crystal; space group; case; functional; remark; result
hexagonal Al3Y; P63/mmc, no. 194; aluminum-site vacancy complexed with an interstitial oxygen atom, in a hole beside the vacant site; DFT (PBEsol); not checked against measurements; "formation energy relative to the most stable O site in the extreme Al-rich limit, where a native defect has zero formation energy 1.54 eV; formation energy relative to the most stable O site in the extreme Y-rich limit, where a native defect has zero formation energy 0.53 eV; formation energy relative to the most stable O site, at the midpoint of the chemical potential range 1.03 eV"
cubic cobalt disilicide (CoSi2); Fm-3m, no. 225; interstitial oxygen atom, having pushed one Co off its site; RPBE; not checked against measurements; "formation energy relative to the most stable O site in the extreme Co-rich limit, where a native defect has zero formation energy 0.00 eV; formation energy relative to the most stable O site in the extreme Si-rich limit, where a native defect has zero formation energy 0.66 eV; formation energy relative to the most stable O site, at the midpoint of the chemical potential range 0.21 eV"